1. Y<sub>3</sub>Cu<sub>3</sub>Al<sub>2</sub>In [#38]: DFT (PBEsol) (remark: doubtful: the reference from which the result counts may be unsound) enthalpy of mixing ΔH<sub>mix</sub> from the P-62m end members YCuIn and YCuAl 1.286 meV/atom